{"formula": "monoclinic Co2Ir", "sg": "C2/m, #12", "case": "193Ir Mössbauer spectroscopy", "xc": "DFT-r2SCAN", "quadrupole splitting (Ir) [mm/s]": 0.58, "field gradient Vzz (Ir) [×10²¹ V/m²]": 3.44, "field gradient's asymmetry (Ir)": 0.80}
{"formula": "rhombohedral Ba2CaB6O12", "sg": "R-3c, #167", "case": "T = 300 K", "xc": "DFT-r2SCAN", "lattice thermal conductivity within one 100 nm grain (a) [W/(m K)]": 2.1, "lattice thermal conductivity within one 100 nm grain (b) [W/(m K)]": 2.1, "lattice thermal conductivity within one 100 nm grain (c) [W/(m K)]": 1.4}